First-principles data

| compound | system | functional | remark | result |
|---|---|---|---|---|
| (101) surface of α-cristobalite SiO2 with a single-silanol density of 4.9 nm⁻² | etch step (*O)Si(OH)3 + H3PO4(g) → *OH + Si(OH)3(OPO(OH)2)(g) (H3PO4 breaking the last Si-O back bond; once the site has reacted with 2 H2O), 1.63 nm² surface cell | r2SCAN+rVV10 | - | Δμ_⊥ per cell (outward positive, post-step minus pre-step surface, any gas product gone) 0.38 e Å |
| Ge(100)(2×1) with two H atoms per dimer (one on each Ge) | etch step (*Ge)2(*GeH)GeF + HF(g) → (*Ge)(*GeH)GeF2 + *GeH (HF breaking the Ge-Ge back bond), 1.28 nm² surface cell | r2SCAN+rVV10 | - | change in surface-normal dipole per cell at the TS vs. the pre-reaction surface (outward positive) -0.04 e Å; Hirshfeld charge at the saddle point on the F atom taking part in the reaction -0.14 e; Hirshfeld charge at the saddle point on the H atom taking part in the reaction 0.05 e; Δμ_⊥ per cell (initial surface → adsorbed products, outward positive) -0.16 e Å |
| Si(100)(2×1) with two F atoms per dimer (one on each Si) | etch step F2(g) → F (on a further Si and a further Si) + F (on the site's neighbour Si), with the surface's Si-Si parted (the first reaction of F2 near the Si-Si dimer bond of (*Si)2(*SiF)SiF; biaxially strained by -2%), 1.14 nm² surface cell | r2SCAN+rVV10 | - | Δμ_⊥ per cell (initial surface → adsorbed products, outward positive) -0.02 e Å |
| Si0.5Ge0.5(100) with each Si–Ge dimer capped by OH at Si and H at Ge, alternating sides along the row | etch step (*Ge)(*GeH)(*Si)Si(OH) + HF(g) → (*GeH)(*Si)SiF(OH) + *GeH (HF breaking the Si-Ge back bond), initial d(Si–O) = 1.66 Å, d(Si–Si) = 2.36 Å, d(Si–Ge) = 2.39 and 2.47 Å at the reacting Si, 2.39 Å bond cleaved, 1.22 nm² supercell | r2SCAN+rVV10 | one random arrangement of the alloy | change in surface-normal dipole per cell at the TS vs. the pre-reaction surface (outward positive) -0.08 e Å; Hirshfeld charge at the saddle point on the Ge atom taking part in the reaction 0.02 e; Hirshfeld charge at the saddle point on the Si atom taking part in the reaction 0.24 e; Hirshfeld charge at the saddle point on the F atom taking part in the reaction -0.20 e; Hirshfeld charge at the saddle point on the H atom taking part in the reaction 0.01 e; Δμ_⊥ per cell (initial surface → adsorbed products, outward positive) -0.13 e Å |
| β-Si3N4(0001) with 6.0 × 10¹⁴ OH/cm² and 6.0 × 10¹⁴ NH/cm² | etch step (*N)2(*NH)Si(OH) + HF(g) + NH3(g) → (*N)(*NH)SiF(OH) + *NH + NH3(g) (HF breaking the Si-N back bond (to *N), with NH3 as the proton's relay), 1.50 nm² surface cell | r2SCAN+rVV10 | the saddle covers only a later part of the step; the surface is metastable, as it has a lower form | change in surface-normal dipole per cell at the TS vs. the pre-reaction surface (outward positive) 0.56 e Å |